Simulation summary

formula; symmetry; functional; threshold energy for direct absorption of 1 per micrometer [eV]; theoretical optical absorption onset relative to Eg [eV]; threshold energy for direct absorption of 10 per micrometer [eV]; α_dir(589 nm) [per μm]; photovoltaic efficiency limit of a 0.5 μm film from direct optical transitions [%]
C12H10MnN2O6; C2/c; r2SCAN+rVV10 shifted to the HSE06 gap; 2.88; 0.00; 3.03; 0.00; 4.4